PBE gives PtCa (Pm3̄m, no. 221) a net magnetic moment of 0.0 μB per atom.
r2SCAN+U gives TcMnBa₂O₆ (Pmn2₁, no. 31) a net magnetic moment of 0.0 μB per atom.
PBE gives GdAu6Si2 (I4/mmm) a net magnetic moment of 0.0 μB per atom.
PBE gives GaCsS₂ (I4̄2d, no. 122) a net magnetic moment of 0.0 μB per atom.
r2SCAN gives AuCuF₅ (P1̄, no. 2) a net magnetic moment of 0.0 μB per atom.
r2SCAN predicts that NiY₂O₄ (I4/mmm, no. 139) has a net magnetic moment of 0.0 μB per atom.
r2SCAN+U predicts that FeMoO4 (P-421m) has a net magnetic moment of 0.0 μB per atom.
r2SCAN gives KGeOsO5 (C2/c) a net magnetic moment of 0.2 μB per atom.